Computed values

With r2SCAN meta-GGA, we obtain for Nb substituting for Hf in ScHfPt4Al2 (P-6m2) (1 in 4) a lattice parameter along the a axis of 4.238 angstrom, a lattice constant c of 8.668 angstrom, a mean dopant-site bond length (CN = 8) of 2.810 angstrom and a relative change in volume per atom of -0.476 %. With r2SCAN meta-GGA, we obtain for Y₂V₂O₇ (C2/m) a net spin moment of 0.2 Bohr magnetons per atom. Calculations on CoNiAg₁₄ (Cmmm) with HSE06 hybrid DFT yield a density of states within about 0.4 eV of the Fermi energy of 0.272 states/eV per atom, a spin polarization ratio near the Fermi energy of 2.99 % and a largest on-site spin moment of 2.049 Bohr magnetons. With MS-B86bl, we obtain for Sc₂SnN (P6₃/mmc) a density of states within about 0.2 eV of the Fermi energy of 0.306 states/eV per atom. Calculations on Ta₂NbW₃(010) (Cmmm) (20.4 Å film) with r2SCAN meta-GGA yield an average nearest-neighbor distance ⟨dNN⟩ of 2.767 angstrom, a slab thickness d between the centres of the outermost atoms of 18.20 angstrom and a smallest interatomic separation of 2.731 angstrom. With vdW-DF2, we obtain for Sr₂YSbO₆(112̄0) (R3̄) (8.8 Å film) a valence band maximum below the vacuum level of 5.8 eV. With DFT-LDA, we obtain for BaZnSe₂ (P4₂/m) a hole effective mass (harmonic mean over directions) of 0.603 mₑ. With HSE06 hybrid DFT, we obtain for the (100) surface of WRh2Cu (I4/mmm) (5.8 Å film) (remark: doubtful: it includes the strain energy of another functional's geometry) a surface energy of 2.9 J m-2. With DFT (PBEsol), we obtain for a neutral vacancy on the sulfur sublattice (4-fold site) in MgMnBi₂S₄Cl₂ (C2/m) (30-atom cell, from the pure elements) (remark: not the ground state) an energy of formation of 2.1 eV. Calculations on a selenium dopant on a sulfur site in BaAgSF (P4/nmm) (1 in 8) with r2SCAN meta-GGA yield a lattice parameter along the a axis of 4.260 angstrom, a lattice constant c of 9.378 angstrom, a mean dopant-site bond length (CN = 4) of 2.759 angstrom and a relative change in volume per atom of 0.826 %. Calculations on a neutral vacancy on the silver sublattice in Ca₂RuAgO₆ (R3) (40-atom cell) with r2SCAN meta-GGA yield a net magnetic moment of the simulation cell (spin only) of 3 Bohr magnetons and a largest on-site spin moment of 1.119 Bohr magnetons. Calculations on the (101) surface of tetragonal YNbO4 (I41/a) (14.0 Å film) with HSE06 hybrid DFT yield a valence band maximum below the vacuum level of 6.6 eV.